Calculated properties

Task: estimate the GGA-PBEsol result for the strontium orthostannate (110) surface (No. 64) (7.8 Å film).
Answer: EA 2.6 eV